Si3N4/Al0.25Ga0.75N stack with interfaces on the polar Al0.25Ga0.75N faces, N atom (bonded to 3 Si at 1.71 to 1.83 Å; 6.3 Å from the defect's centre; 5.7 Å into the amorphous Si3N4 from the interface at the metal face (0001) of Al0.25Ga0.75N) at interstitial H (charge +1; 1.5 Å into the amorphous Si3N4 from the interface at the metal face (0001) of Al0.25Ga0.75N) in a stack
functional: PBEsol ΔSCF on HSE06 geometries
remark: atoms' shifts narrowly missed their lab check; one small model of the interface
defect-induced shift in the N 1s binding energy of the same atom: 0.20 eV
contribution of initial-state effects to the nitrogen 1s XPS shift compared with the same atom without the defect: 0.21 eV
N 1s chemical shift due to final-state effects, relative to the same atom in the defect-free system: -0.01 eV